Simulation summary

Task: estimate the BEEF-vdW result for Cs3RbIr2Cl2Br10 (space group Pmm2, No. 25) (at 8 GPa) (remark: doubtful: the smearing may have much effect on the result).
Answer: spin polarisation near the Fermi level -25.13 % and largest spin moment on one atom 0.497 μB

Task: estimate the DFT-r2SCAN result for KGaGeO4 (space group I-4, No. 82).
Answer: volume 16.1 Å³ per atom

Q: What does SevenNet-l3i5 (machine-learned potential) give for the cobalt niobium germanide Co2NbGe2 (space group P4/mbm, No. 127)?
A: The shear modulus (Hill average) is 57.01 GPa, the Young's modulus (Hill average) is 155.2 GPa, the elastic constant C11 is 326.9 GPa, the elastic constant C12 is 164.7 GPa, the elastic constant C13 is 118.2 GPa and the elastic constant C33 is 249.6 GPa.

Task: estimate the SevenNet-l3i5 (machine-learned potential) result for the silver gold selenide Ag3AuSe2 (space group R32, No. 155).
Answer: elastic constant C44 2.21 GPa and Poisson's ratio (Hill average) 0.431

Q: What does DFT (LDA) give for Ge7SiC8 (space group R3m, No. 160)?
A: The density of states within about 0.4 eV of the Fermi level is 0.155 states/eV per atom.

Task: estimate the PET-OMat-S (machine-learned potential) result for Ba2Mg6Si2Ge (space group Cm, No. 8).
Answer: bulk modulus 40 GPa

Q: What does HSE06+D3 give for selenious anhydride (space group P2_12_12_1, No. 19) (at 3 GPa)?
A: The electron effective mass is 0.76 electron masses.

Task: estimate the HISS result for intermetallic Sr2PtAuGa12 (space group I4/mmm, No. 139) (+2% (100) biaxial strain).
Answer: density of states within about 0.4 eV of the Fermi level 0.229 states/eV per atom, energy relative to the unstrained cell 6.043 meV/atom and mean in-plane stress, positive in tension 2.411 GPa